Computed values

Hf6Ir5Rh (space group No. 2), neutral Ir monovacancy (VIr) (next to 7 Hf and 4 Ir), supercell of 24 atoms / LDA / density of states within about 0.4 eV of the Fermi energy 0.505 states/eV per atom
ScHf2B6 (space group No. 162), Zr substitutional on Hf (ZrHf), 1 in every 12 substituted / r²SCAN / density of states within about 0.4 eV of the Fermi energy 0.164 states/eV per atom
Sr2MgAu4Ge3 (space group No. 115) / r²SCAN / density of states within about 0.4 eV of the Fermi energy 0.376 states/eV per atom
Mg4YAg (space group Pmma), Ca substituting for Mg (next to 2 Ag, 8 Mg and 2 Y), 1 in 16 / GGA-PBEsol / density of states within about 0.4 eV of the Fermi energy 0.553 states/eV per atom
NiNbP2 (space group No. 194), W substitutional on Nb (WNb), 1 in every 8 substituted / LDA / density of states within about 0.4 eV of the Fermi energy 0.374 states/eV per atom
WGe2 (space group No. 139), Cr substitutional on Ge (CrGe), 1 in every 18 substituted / r²SCAN / density of states within about 0.4 eV of the Fermi energy 0.285 states/eV per atom / spin polarization near the Fermi level 24.27 % / cell spin magnetic moment 2.692 μ_B / largest atomic spin magnetic moment 3.164 μ_B
Sr2Pt3AuGa4 (space group No. 21), Al substitutional on Ga (AlGa) (site 2 of 3), 1 in every 12 substituted / BEEF-vdW / density of states within about 0.4 eV of the Fermi energy 0.497 states/eV per atom
Ti2In5 (space group No. 127), Mn substitutional on Ti (MnTi), 1 in every 8 substituted / HSE (remark: doubtful: the cells may be in different spin or electronic states, so their differences needn't come from the stated change) / density of states within about 0.4 eV of the Fermi energy 0.374 states/eV per atom / cell spin magnetic moment 2.449 μ_B
TiCoSi (space group No. 189), Ag substitutional on Ti (AgTi), 1 in every 9 substituted / HSE (remark: doubtful: the average over energy may be far from the value at the Fermi level itself, and can even change the other way) / density of states within about 0.4 eV of the Fermi energy 0.351 states/eV per atom
NbW3S7Se (space group No. 156), neutral S interstitial (S_i), supercell of 36 atoms / LDA (remark: doubtful: the cells may differ in a second way, such as a distortion that only some of them made, so their differences needn't come from the stated change) / density of states within about 0.4 eV of the Fermi energy 0.216 states/eV per atom
ordered W0.5Mo0.5Si (space group No. 99), Mn substitutional on Mo (MnMo), 1 in every 8 substituted / SG4 / density of states within about 0.4 eV of the Fermi energy 0.352 states/eV per atom
Ni7Zn (space group No. 225) / r²SCAN / density of states within about 0.4 eV of the Fermi energy 0.984 states/eV per atom / spin polarization near the Fermi level -65.41 % / largest atomic spin magnetic moment 0.787 μ_B